First-principles data

formula; space group; case; theory; calculated bandgap [eV]; expt.
CaBe2As2; P-3m1; -; GW (G0W0@r²SCAN); 1.6; -
Ca2AgCd; P4/mmm; on the lattice of Ca2AgIn; r2SCAN; 0.0; -
YScIn2N4; I4/mmm; at 8 GPa; rSCAN; 0.7; -
ZnTe (zinc telluride); -; +4.5% shear strain between [001] and [110]; HSEsol; 1.9; unstrained ZnTe (zincblende, F-43m): band gap 2.28 eV (300 K)
Sc2O2BrI; P4mm; -; HSE06+D3(BJ); 3.2; -
Ta3N5 (tantalum(V) nitride); Cmcm; -; mTASK; 2.0; -
K3NaC4N4; Pm; -; HSE06; 6.9; -
Y2InSbO7; Ama2; -; DD-r²SCANH+SOC; 5.5; Y2InSbO7 (pyrochlore, Fd-3m): optical gap 2.62 eV